* a-In-Zn-O (cation ratio In:Zn = 1:2), O atom (of a hydroxyl; neighbours Zn at 2.01 Å (which has 5 O), In at 2.16 Å (6 O); H at 0.971 Å; 0.97 Å from the defect) at interstitial H (charge -1; as a hydroxyl; nearest metals Zn at 2.2 Å, In at 2.5 Å, Zn at 2.5 Å, Zn at 2.6 Å and Zn at 2.7 Å): r2SCAN meta-GGA (remark: not checked against measurements; a learned potential made the glass; it may ionize in a larger cell; metals trap two of the electrons, and in HSE06 such forms are almost never as stable as charge +1; includes a lasting rearrangement of the glass; without the cell's charged background, about 0.2 eV higher per unit of positive charge; with the core hole its sign may differ) initial-state O 1s binding-energy shift (relative to its element's mean in the defect-free film) 0.08 eV, initial-state O 1s binding-energy shift (relative to the same atom without the defect) -0.21 eV
* In-Ga-Zn oxide (amorphous, 3:2:1 metal atomic ratio), O atom (neighbours Ga at 1.84 Å (which has 4 O), Ga at 1.92 Å (5 O), In at 2.08 Å (6 O)), defect-free, quenched sample 3: r2SCAN meta-GGA (remark: not checked against measurements; a learned potential made the glass) initial-state O 1s binding-energy shift (relative to its element's mean in the defect-free film) -0.41 eV
* In-Ga-Zn oxide (amorphous, 5:1:6 metal atomic ratio), O atom (bonded to 2 In and 2 Zn; 3.99 Å from the defect) at interstitial H (charge +1; as a hydroxyl; nearest metals Ga at 2.6 Å, In at 2.7 Å, In at 2.8 Å, In at 2.9 Å and Zn at 3.3 Å): r2SCAN meta-GGA (remark: not checked against measurements; a learned potential made the glass; without the cell's charged background, about 0.2 eV higher per unit of positive charge; with the core hole its sign may differ) initial-state O 1s binding-energy shift (relative to its element's mean in the defect-free film) -0.02 eV, initial-state O 1s binding-energy shift (relative to the same atom without the defect) 0.15 eV
* a-In-Ga-O (cation ratio In:Ga = 2:1), O atom (bonded to 2 In and 1 Ga; 3.45 Å from the defect) at an O vacancy (charge +2; the missing O was bonded to 3 In; nearest metals In at 1.8 Å, In at 2.1 Å, In at 2.5 Å, In at 3.3 Å and Ga at 3.3 Å): r2SCAN meta-GGA (remark: not checked against measurements; a learned potential made the glass; includes a lasting rearrangement of the glass; without the cell's charged background, about 0.2 eV higher per unit of positive charge; with the core hole its sign may differ) initial-state O 1s binding-energy shift (relative to its element's mean in the defect-free film) -0.38 eV, initial-state O 1s binding-energy shift (relative to the same atom without the defect) -0.10 eV
* amorphous In-Zn oxide (In:Zn = 2:1), O atom (bonded to 3 In and 1 Zn; 2.70 Å from the defect) at an O vacancy holding two H (charge 0; as two H on metals; the missing O was bonded to 4 In; nearest metals In at 1.7 Å, In at 2.4 Å, In at 2.4 Å, In at 2.8 Å and Zn at 3.7 Å): r2SCAN meta-GGA (remark: not checked against measurements; a learned potential made the glass; includes a lasting rearrangement of the glass; with the core hole its sign may differ) initial-state O 1s binding-energy shift (relative to its element's mean in the defect-free film) 0.19 eV, initial-state O 1s binding-energy shift (relative to the same atom without the defect) 0.43 eV
* a-Ga-Zn-O (cation ratio Ga:Zn = 2:1), O atom (bonded to 2 Ga and 1 Zn; 3.18 Å from the defect) at interstitial H (charge -1; as H on metal; nearest metals Ga at 1.5 Å, Ga at 2.6 Å, Ga at 2.8 Å, Ga at 3.1 Å and Zn at 3.1 Å): r2SCAN meta-GGA (remark: not checked against measurements; a learned potential made the glass; usually not the lowest form at this charge; includes a lasting rearrangement of the glass; without the cell's charged background, about 0.2 eV higher per unit of positive charge; with the core hole its sign may differ) initial-state O 1s binding-energy shift (relative to its element's mean in the defect-free film) 0.01 eV, initial-state O 1s binding-energy shift (relative to the same atom without the defect) -0.14 eV